At the r2SCAN+rVV10 level, the reaction Hf(MeCp)2Me(OMe) → Hf(MeCp)2(OMe)* + Me* (Hf(MeCp)2Me(OMe) = methoxo(methyl)bis(methylcyclopentadienyl)hafnium) on bare a-HfO2 (supercell area of 1.19 nm²) (remark: one patch of a glass that a learned potential made) shows a Hf–O bond length of the newly formed bond in the product of 2.00 Å and a C–Hf bond length of the newly formed bond in the product of 2.24 Å. At the transition-state theory on rev-vdW-DF2//r2SCAN+rVV10 level, the reaction Mo(CO)6 → Mo(CO)5* + CO* at a full inhibitor layer of iodoethane (bound by EtI → C2H5* + I*; 1.7 per nm²), less one molecule per cell, on clean TiN(100) (surface cell area 1.78 nm², p = 10 Pa) (remark: not checked against measurements; from a constrained structure, not a true saddle; its electronic state is in doubt; the product can fall back, so it assumes a further step that takes 1 s; with estimated vibrations) shows a log10 of the net rate per site in s⁻¹ at 150 °C, for this reaction in the absence of competing ones of -6.6, a log10 of the net rate per site in s⁻¹ at 250 °C, for this reaction in the absence of competing ones of -8.3 and a log10 of the net rate per site in s⁻¹ at 350 °C, for this reaction in the absence of competing ones of -9.5. According to r2SCAN+rVV10, the reaction Ru(tmm)(CO)3 → Ru(tmm)(CO)3* (between the inhibitors; Ru(tmm)(CO)3 = tricarbonyl(trimethylenemethane)ruthenium) at a full inhibitor layer of butyl(dimethylamino)dimethylsilane (bound by SiMe2(nBu)(NMe2) → SiC8H20N* + ½ H2; 1.9 per nm²) on clean (0001) facet of Ru (supercell area of 1.57 nm²) (remark: not checked against measurements; the inhibitors move aside, over an unknown barrier) has a ΔE_r for forming the adsorbed products from the non-interacting reactants of -2.10 eV. According to transition-state theory on ωB97M-V//r2SCAN+rVV10, the reaction O-H* + HfCl4 → O-HfCl3* + HCl at a full inhibitor layer of octylphosphonic acid (bound by OctPO3H2 + OH* → PC8H18O3* + H2O; 4.1 per nm²), less one molecule per cell, on amorphous SiO2 with 4.1 OH per nm² (1.45 nm² cell, gas at 10 Pa) (remark: not checked against measurements; from a constrained structure, not a true saddle; one patch of a glass that a learned potential made; the reference layer relaxed to a lower form; the slab has a lower form; the top may be a constrained point on the way into the layer; with estimated vibrations) has a log10 of the first-order rate constant for reaction of the adsorbed species, in s⁻¹, at 250 °C of 8.3.